Simulation summary

Q: What does DFT (r2SCAN) give for an ordered alloy with Al substituting for 1 of 4 Ga atoms in GaN (P6_3mc, hexagonal) (wurtzite structure, neutral Ga3AlN4 cell of symmetry P3m1, Al fills whole (0001) planes, in shear on (10-10) along [-12-10], other stresses relaxed) (remark: on a coarse k-mesh that may miss the band edges)?
A: The band gap (from the highest filled to the lowest empty level, so zero if the guest adds carriers, at r2SCAN's highest stress) is 1.97 eV.

Q: What does r²SCAN+rVV10 give for the band of the bend of OH bonded to Si (the 3rd highest in wavenumber of 3 such; 4 modes per cell) at the reacting site before the step O-H* + SiMe3Cl → O-SiMe3* + HCl on a-SiO2 with 4.1 surface OH sites per nm² (1.5 nm² cell) (remark: such values missed their lab check in r2SCAN+rVV10; one small patch, and a learned potential made the glass)?
A: The harmonic wavenumber (intensity-weighted mean) is 872 cm-1.

Q: What does r²SCAN+rVV10//rev-vdW-DF2 give for MoO2I2* + BH2* → MoO2I* + BH2I* on Mo(110) (remark: the same calculation in rev-vdW-DF2 missed its lab check; no saddle, and the path may rise further; a reactant or product has no intact minimum)?
A: The energy of the proposed path's top above the separately adsorbed reactants is 1.68 eV.

Task: estimate the PBE0-D3(BJ) result for the gas-phase reaction Te(iBu)Cl → TeCl + iBu (remark: spin-orbit coupling is treated only roughly).
Answer: bond dissociation enthalpy at 298 K 215.7 kJ/mol and reaction entropy at 298 K and 1 bar 168 J/(mol K)

Q: What does RPBE + transition-state theory with r²SCAN vibrations give for orthorhombic Ni2Si (Pnma, orthorhombic) (0.2 at.% excess Ni) (remark: the same calculation in r2SCAN missed its lab check on diffusion in compounds; a lower path may exist)?
A: The Arrhenius activation energy at 300 °C of the net-transport (not tracer) diffusivity of whole formula units (along c) is 2.23 eV, the log10 of the net-transport (not tracer) diffusivity of whole formula units in cm²/s at 100 °C (along c) is -32.5, the log10 of the net-transport (not tracer) diffusivity of whole formula units in cm²/s at 300 °C (along c) is -22.0 and the log10 of the net-transport (not tracer) diffusivity of whole formula units in cm²/s at 400 °C (along c) is -19.1.

Q: What does optB88-vdW//rev-vdW-DF2 give for the decomposition of SiCl2I2* into SiCl2I* and I* over the Mo/Si-terminated (110) facet of MoSi2 in its tetragonal phase (remark: the same calculation in rev-vdW-DF2 missed its lab check; the barrier may be too low, as DFT didn't follow the whole path)?
A: The activation barrier from the adsorbed reactant is 0.27 eV and the energy of the transition state relative to the gas-phase reactant is -2.52 eV.

Q: What does HSE06-D3(BJ)//r²SCAN+rVV10 give for the reaction Be (adatom) + In (top layer) → Be (top layer) + In (adatom) (an adatom's exchange into the top layer) on InP(110) clean surface (1.47 nm² cell) (remark: not checked against measurements)?
A: The activation barrier is 0.43 eV and the reverse barrier is 1.75 eV.

Task: estimate the DFT (r2SCAN) result for an O atom (bonded to 1 In and 2 Ga; 3.41 Å from the defect) at an O vacancy (charge +2; the missing O was bonded to 1 In, 1 Ga and 2 Zn; nearest metals Zn at 2.0 Å, Ga at 2.1 Å, Zn at 2.1 Å, In at 2.9 Å and Zn at 3.1 Å) in amorphous InGaZnO4 of low density (4.75 g/cm³) (remark: such values missed their lab check; a learned potential made the glass).
Answer: quadrupole coupling C_Q of ¹⁷O 6.21 MHz and field-gradient asymmetry η 0.18

Q: What does HSE06 + one-dimensional multiphonon theory give for interstitial Au in β-Si3N4 (P63/m) (net spin 0 μB at charge +1 and 1 μB at charge 0) (remark: other routes probably dominate; such values missed their lab check badly, and real capture can be far faster)?
A: The direct multiphonon capture cross-section at 300 K (electron capture at charge +1) is 3.9e-19 cm², the direct multiphonon capture cross-section at 150 K (electron capture at charge +1) is 4.1e-19 cm², the direct multiphonon capture cross-section at 450 K (electron capture at charge +1) is 6.8e-19 cm², the direct multiphonon capture coefficient at 300 K (electron capture at charge +1) is 5.5e-12 cm³/s, the activation energy of the capture cross-section near 300 K (electron capture at charge +1) is 0.02 eV and the direct multiphonon capture cross-section at 300 K (hole capture at charge 0) is 4.1e-24 cm².

Q: What does r²SCAN+rVV10 give for a vacuum-separated ZrO2 (112) slab containing 6 cation planes and constructed from the tetragonal structure (space group P42/nmc) (indexed on a 3.6 × 3.6 × 5.2 Å cell, bare, held to its symmetry) (remark: not checked against measurements)?
A: The energy of the crystal that it was cut from relative to the bulk monoclinic (P21/c) phase is 60.9 meV per cation.

Task: estimate the DFT (r2SCAN) result for P at the Σ9 (114)[1-10] symmetric tilt grain boundary in bcc W (one solute atom per 0.85 nm²) (remark: not checked against measurements).
Answer: free-surface segregation energy from a substitutional site in bulk W (negative if bound) (solute left where the cleavage finds it) -4.37 eV

Q: What does r²SCAN+rVV10 give for a free-standing (-101) slab of monoclinic (P21/c) Hf0.5Zr0.5O2 with 8 cation layers (Hf and Zr in alternate planes, with 3 H2O taken up on each face per 35 Å² cell) (remark: the same calculation in HSE06 missed its lab check; sensitive to the arrangement of H; the k-mesh can miss a band edge)?
A: The ionisation energy (from the bulk band edge, mean of both faces) is 6.34 eV.

Q: What does ωB97M-V/SMD//B3LYP-D4 give for the SiF3-SiH3 + HO2⁻ reaction in water (Si–Si bond oxidation, silicon cluster model) (3 further explicit waters, etchant at 1 mol/L, multistep oxidation) (remark: this method missed its lab check)?
A: The Gibbs energy of the reactant complex relative to the separated reactants (25 °C) is 14.8 kJ/mol, the Gibbs energy of the first intermediate relative to the separated reactants (adduct, 25 °C) is 13.8 kJ/mol, the Gibbs energy of the second intermediate relative to the separated reactants (adduct, 25 °C) is -65.2 kJ/mol, the Gibbs energy of the third transition state relative to the separated reactants (Si-O forms and 3 H transfers, 25 °C) is 1.0 kJ/mol, the Gibbs energy of the third intermediate relative to the separated reactants (adduct, 25 °C) is -36.7 kJ/mol and the Gibbs energy of the fourth intermediate relative to the separated reactants (adduct, 25 °C) is -57.1 kJ/mol.

Q: What does LAK + Boltzmann transport with a constant mean free path give for orthorhombic PdBi (Cmc2_1, orthorhombic) (r2SCAN structure, axes b < a < c) (remark: the same calculation in r2SCAN missed its lab check)?
A: The apparent carrier density from the size of the mean Hall coefficient at 295 K is 5.37 ×10²² cm⁻³ and the Hall mobility at 295 K per nm of mean free path is 0.787 cm²/(V s).

Q: What does HSE06 on r²SCAN+rVV10 geometries give for antipolar orthorhombic Pbca HfO2 with a magnesium cation fraction of 3.12% and a compensating oxygen-vacancy concentration of 1.56% of O sites (clamped to the polar phase's (001) plane at -3% biaxial strain, in its own lowest orientation, one quasi-random Hf31MgO63 cell) (remark: not checked against measurements)?
A: The highest filled level relative to the polar Pca21 film's (aligned at the anions) is -0.18 eV and the lowest empty level relative to the polar Pca21 film's (aligned at the anions) is -0.06 eV.

Q: What does transition-state theory on PBE0-D3(BJ)//ωB97M-V give for the gas-phase reaction Ag(OtBu) → Ag(OH) + Me2C=CH2 (remark: not checked against measurements)?
A: The log10 of the high-pressure rate constant in s⁻¹ (200 °C) is -8.1, the log10 of the high-pressure rate constant in s⁻¹ (300 °C) is -4.3 and the log10 of the high-pressure rate constant in s⁻¹ (400 °C) is -1.6.

Task: estimate the r²SCAN+rVV10 result for H2Se adsorbed on hydroxylated anatase TiO2(001), with 4.7 terminal OH per nm² (coverage 0.78 per nm², intact) (remark: the real surface's reconstruction is left out).
Answer: shortest hydrogen bond (O-H···Se, from the surface's H to the acceptor) 2.31 Å and largest change in Se-H bond length on adsorption 0.005 Å

Task: estimate the scalar-relativistic r²SCAN result for the V + Ag system (two neutral atoms in free space) (lowest electronic state found).
Answer: highest occupied orbital energy (2 Å apart) -3.78 eV, highest occupied orbital energy (2.2 Å apart) -3.80 eV and highest occupied orbital energy (2.4 Å apart) -3.86 eV

Task: estimate the ωB97M-V/C-PCM//B3LYP-D4 result for Ga(OH)2(H2O)–PH2 + H2O (aqueous Ga–P cleavage, GaP cluster model) (3 further explicit waters, in pure water, hydrolysis) (remark: this method missed its lab check; the change with temperature is unreliable; the metal has fewer neighbors than in many solids, so may react far more easily than its film; the metal may hold too few waters; ωB97M-V's barriers on metals are below measured ones).
Answer: log10 of the Eyring rate per bond in s⁻¹ (80 °C, in pure water) 1.7 and log10 of the Eyring rate per bond in s⁻¹ (160 °C, in pure water) 2.8

Q: What does ωB97M-V//ωB97X-D3(BJ) give for the gas-phase dissociation Sn(SiCl3)Cl3⁻ → SnCl3 + SiCl3⁻ (remark: not checked against measurements)?
A: The dissociation energy at 0 K is 1.93 eV.

Task: estimate the HSE06//r²SCAN+rVV10 result for initially bare InP(110), after adsorbing 2.7 Cl per nm² (1.47 nm² cell) (remark: a rebuilt layer, which a real surface needn't reach; r2SCAN+rVV10 missed its lab check on level shifts).
Answer: shift of the vacuum level from the unmodified surface (against the potential deep in the slab) 0.78 eV

Task: estimate the B3LYP-D4/C-PCM result for the intermediate in the aqueous cleavage of the Si-H bond of SiH(SiH3)2-H (a cluster model of silicon) by F⁻ (3 further explicit waters, etchant at 1 mol/L, associative path; at this point: adduct).
Answer: Si-H distance (bond to the leaving group) 1.493 Å, Si-F distance (new bond) 1.920 Å and angle between the new bond and the bond to the leaving group 86 degrees

Q: What does r²SCAN-D4//ωB97X-D3(BJ) give for the gas-phase dissociative ionization e⁻ + IrBr4 → IrBr3⁺ + Br + 2 e⁻ (remark: not checked against measurements; a ground state's spin is unsure)?
A: The thermochemical threshold energy at 0 K is 10.89 eV.

Q: What does ωB97M-V/SMD//B3LYP-D4 give for the aqueous cleavage of the Si-O bond of Si(OH)3-OAl(OH)3⁻ (a cluster model of a silicate of Al) by water (helped by H3PO4) (3 further explicit waters, etchant at 1 mol/L, associative path) (remark: this method missed its lab check; the metal has fewer neighbors than in many solids, so may react far more easily than its film; the metal may hold too few waters; forms with a further bridge, which can be much lower, were left out)?
A: The Gibbs energy barrier at 25 °C (largest rise from the reactants or any minimum reached first) is 72.6 kJ/mol and the log10 of the Eyring rate per bond in s⁻¹ (25 °C, 1 mol/L of etchant) is 0.1.